* Ga2SeS in P-3m1, sheet, 2 layers: HSE06@PBE calculated min. direct gap 2.620 eV